{"compound": "hexagonal WC", "space_group": "P-6m2, No. 187", "method": "r2SCAN+rVV10", "density of states within about 0.4 eV of the Fermi level [states/eV per atom]": 0.145}
{"compound": "NiIn5", "space_group": "I4/mcm, No. 140", "method": "OFR2", "density of states within about 0.4 eV of the Fermi level [states/eV per atom]": 0.343}
{"compound": "MgCu2Zn10", "space_group": "P-1, No. 2", "system": "gold replacing copper (AuCu) (site 2 of 2), 1 out of 4", "method": "r2SCAN+rVV10", "density of states within about 0.4 eV of the Fermi level [states/eV per atom]": 0.264}
{"compound": "Zr2AgIn", "space_group": "P4/mmm, No. 123", "system": "palladium replacing silver (PdAg), 1 out of 8", "method": "PBEsol", "density of states within about 0.4 eV of the Fermi level [states/eV per atom]": 0.774}
{"compound": "Bi3Sb2Se", "space_group": "C2/m", "method": "r2SCAN", "density of states within about 0.4 eV of the Fermi level [states/eV per atom]": 0.475, "shear modulus (Hill average) [GPa]": 16.23, "Young's modulus (Hill average) [GPa]": 44.48, "Poisson's ratio (Hill average)": 0.370, "longitudinal speed of sound in a polycrystal [km/s]": 3.042, "transverse speed of sound in a polycrystal [km/s]": 1.382}
{"compound": "LaGa6Al", "space_group": "P4/mmm, No. 123", "system": "neutral hydrogen interstitial (H_i), 32-atom supercell", "method": "r2SCAN", "density of states within about 0.4 eV of the Fermi level [states/eV per atom]": 0.322}
{"compound": "InGa3N2As2", "space_group": "Cmm2, No. 35", "system": "silicon replacing indium (SiIn), 1 out of 4", "method": "LDA", "density of states within about 0.4 eV of the Fermi level [states/eV per atom]": 0.113}
{"compound": "RhPtSi", "space_group": "F-43m, No. 216", "system": "iridium replacing platinum (IrPt), 1 out of 8", "method": "MS-B86bl", "density of states within about 0.4 eV of the Fermi level [states/eV per atom]": 0.355}
{"compound": "Ti6Co7Al16", "space_group": "Fm-3m, No. 225", "system": "rhodium replacing cobalt (RhCo) (site 1 of 2), 1 out of 7", "method": "r2SCAN", "density of states within about 0.4 eV of the Fermi level [states/eV per atom]": 0.708}
{"compound": "Al4NAs3", "space_group": "C2, No. 5", "method": "HSE12s", "density of states within about 0.4 eV of the Fermi level [states/eV per atom]": 0.083}
{"compound": "ZrPd3", "space_group": "Pm-3m, No. 221", "system": "neutral palladium-on-zirconium antisite (PdZr), 32-atom supercell", "method": "AM05", "remark": "doubtful: the average over energy may be far from the value at the Fermi level itself, and can even change the other way", "density of states within about 0.4 eV of the Fermi level [states/eV per atom]": 0.325}
{"compound": "RhIn2", "space_group": "I4/mcm, No. 140", "method": "r2SCAN+SOC", "density of states within about 0.4 eV of the Fermi level [states/eV per atom]": 0.458}